Calculated properties

Al4PSb2As [Pm] was studied in MACE-MPA-0 (machine-learned potential), where its softest optical mode frequency at q = 0 (negative if unstable) equals 64.30 1/cm.
Co7Ge2Si2 [P3m1] was studied in PET-OMat-S (machine-learned potential), where its softest optical mode frequency at q = 0 (negative if unstable) equals 72.58 1/cm.
Within PBE, GaBP2 [R3m] (+1.6% biaxial strain in the (0001) plane, other dimensions held) is found to have a softest optical mode frequency at q = 0 (negative if unstable) of 130.4 1/cm.
Zn3CdSeTe3 [Pmm2] was studied in PBEsol, where its softest optical mode frequency at q = 0 (negative if unstable) equals 41.46 1/cm.
CuSi3 [P-6m2] was studied in PBE, where its softest optical mode frequency at q = 0 (negative if unstable) equals -94.10 1/cm.
Within optB88-vdW, CdI2-type HfSe2 (+1.5% biaxial strain in the (0001) plane) is found to have a softest optical mode frequency at q = 0 (negative if unstable) of 89.19 1/cm.
A nanosheet of C was studied in PBE+D3(BJ), where its softest optical mode frequency at q = 0 (negative if unstable) equals 866.1 1/cm.
the magnesium zinc cadmium oxide Mg3Zn2CdO6 [P31m] was studied in PBEsol+U, where its softest optical mode frequency at q = 0 (negative if unstable) equals 111.5 1/cm.
HgZn3STe3 [P3m1] was studied in PET-OMat-S (machine-learned potential), where its softest optical mode frequency at q = 0 (negative if unstable) equals 22.18 1/cm.
ordered CGe0.6Si0.4 [Cm] was studied in GFN1-xTB (tight binding), where its softest optical mode frequency at q = 0 (negative if unstable) equals 140.3 1/cm.
Within PET-OMat-S (machine-learned potential), the Ag-Cu-Sn compound Ag3CuSn4 [P-3m1] is found to have a softest optical mode frequency at q = 0 (negative if unstable) of 42.34 1/cm.
Cd4S2SeTe [P3m1] was studied in PBEsol, where its softest optical mode frequency at q = 0 (negative if unstable) equals 21.17 1/cm.